* (010) CsSnSb surface (C2/m), 8.9 Å thick film: hybrid DFT (HSE06) conduction band minimum below the vacuum level 2.98 eV
* La2OS2 (Ibam), substitutional Cl on the O site, on 1 of 6 sublattice sites: DFT (PBEsol) computed largest eigenvalue gap in the neighborhood of the Fermi level 0.949 eV, computed energy gap between occupied and unoccupied states 0.000 eV
* Ca3Mg2Ga (C2/m), substitutional Al on the Ga site, on 1 of 6 sublattice sites: DFT (r2SCAN) lattice parameter a 5.396 Å, b-axis length 16.31 Å, c-axis lattice parameter 7.800 Å, mean distance between the dopant and its 14 nearest neighbours 3.526 Å, volume change per atom 0.396 %
* Co2Ag2Cu (R3m): DFT (PBEsol) bulk elastic modulus 160 GPa
* (0001) V2Ru surface (P-3m1), 13.3 Å thick film: hybrid DFT (HSE06) density of states N(E) averaged over approximately EF ± 0.2 eV 0.522 states/eV per atom
* (001) MgZnO2 surface (I4_1/amd), 6.4 Å thick film: DFT (r2SCAN) average distance from each atom to its closest neighbor 2.098 Å, extent of the slab's atomic coordinates along the surface normal 4.360 Å, minimum nearest-neighbour distance 2.068 Å
* BaSi2-type BaGe2: DFT (LDA) computed largest eigenvalue gap in the neighborhood of the Fermi level 0.544 eV, computed energy gap between occupied and unoccupied states 0.544 eV [experimental value: band gap = 1.0 eV (orthorhombic)]
* Sn6SiO8 (I-4m2): hybrid DFT (HSE06) computed largest eigenvalue gap in the neighborhood of the Fermi level 2.208 eV, computed energy gap between occupied and unoccupied states 2.208 eV
* La2Rh3Co2B4 (Fmmm), neutral Rh-on-La antisite defect, 33 atoms per supercell, pure elements as reference: DFT (r2SCAN) ΔEf 1.73 eV
* Ga4Al3P7 (R3), substitutional As on the P site (site 3 of 3), on 1 of 21 sublattice sites: rev-vdW-DF2 (remark: doubtful: it includes the strain energy of another functional's geometry) energy of substitution 0.25 eV
* K2NaBP2 (C2/m), neutral vacancy on the K sublattice (8-fold site), 36-atom host supercell: DFT (PBEsol) (remark: doubtful) total spin moment per cell 0.245 μ_B, largest on-site spin moment 0.013 μ_B
* TiPt3Te8 (P-3m1): HISS density of states N(E) averaged over approximately EF ± 0.4 eV 0.329 states/eV per atom
* LiWF6 (Fm-3m), substitutional Br on the F site, on 1 of 24 sublattice sites: DFT (PBEsol) (remark: doubtful: the cells may differ in a second way, such as a distortion that only some of them made, so their differences needn't come from the stated change) mean distance between the dopant and its 2 nearest neighbours 2.776 Å, volume change per atom 15.60 %
* CsKTe (P4/nmm): SOGGA11 (remark: doubtful: it relaxed to a cell whose proportions differ from the given one's by over 8%) average volume per atom 58.4 Å^3/atom
* Nb3ReSe8, Ta substituting for Nb (site 3 of 3) in a sheet, 1 in 9: MACE-MPA-0 (machine-learned potential) energy of substitution -0.23 eV
* Au3Ag2 (P4/m), (110) surface, 13.5 Å film: hybrid DFT (HSE06) work function φ 4.39 eV
* Hf6CuAs2 (P-62m): PET-OMat-S (machine-learned potential) Hill-averaged shear modulus GH 68.25 GPa, aggregate Young's modulus Y (VRH) 174.5 GPa, C11 223.2 GPa, C12 87.35 GPa, C13 97.25 GPa, C33 177.8 GPa
* CaBiO2I (Cmcm), (110) surface, 10.5 Å film: HSE12 ionization energy 6.22 eV
* (100) CsRbOsO4 surface (I-4), 16.6 Å thick film: hybrid DFT (HSE06) computed lowest direct bandgap 2.322 eV
* Nb3Ag (Fm-3m): DFT (PBEsol) polycrystalline transverse sound velocity 2.008 km/s, elastic Debye temperature θD 261.6 K
* Nb3MoRu2, (010)-oriented film, ~13 Å thick ({110} of the parent cubic lattice), outermost Ru replaced by Ir: BLYP density of states N(E) averaged over approximately EF ± 0.2 eV 0.700 states/eV per atom
* (101) Hg2SiS4 surface (I-42m), 15.1 Å thick film: DFT (r2SCAN) ionization energy 6.45 eV
* RuCuAl3 (I4mm), Fe substituting for Ru, 1 in 5: DFT (PBEsol) density of states N(E) averaged over approximately EF ± 0.4 eV 0.347 states/eV per atom, spin polarization near EF 4.16 %, total spin moment per cell 0.191 μ_B, largest on-site spin moment 0.184 μ_B
* (100) Ti4CO5 surface (C2/m), 18.3 Å thick film: HISS work function φ 3.08 eV
* IrCoNiAl3 (P3m1), substitutional Ru on the Ni site, on 1 of 6 sublattice sites: MS-B86bl (remark: doubtful) total spin moment per cell 6.427 μ_B
* Ag2AuVS4 (I-42m): DFT (r2SCAN) formation energy per atom -0.42 eV atom⁻¹
* Ge4SSeTe2 (R3m): HISS computed largest eigenvalue gap in the neighborhood of the Fermi level 0.662 eV, computed energy gap between occupied and unoccupied states 0.662 eV
* HfTaSe (P4/nmm), 2D form, N = 3 layers: r2SCAN+D3(BJ) cleaving energy 0.71 J/m^2
* WRhPt (Imm2), (110) surface, 8.9 Å film: BLYP density of states N(E) averaged over approximately EF ± 0.2 eV 0.896 states/eV per atom
* SrGaN (P4/nmm), (100) surface, 13.2 Å film: DFT (r2SCAN) work function φ 2.77 eV
* (11-20) VTlF2 surface (R-3m), 4.9 Å thick film: r2SCAN+D3(BJ)-ATM density of states N(E) averaged over approximately EF ± 0.2 eV 0.340 states/eV per atom, spin polarization near EF 53.56 %, largest on-site spin moment 2.392 μ_B
* Ti4Mo (P2_1/m): DFT (r2SCAN) lattice parameter a 4.717 Å, b-axis length 4.353 Å, c-axis lattice parameter 8.419 Å, crystallographic density Dx 5.732 g/cc, average distance from each atom to its closest neighbor 2.698 Å, angle between the a and c axes of the conventional cell 105.6 degrees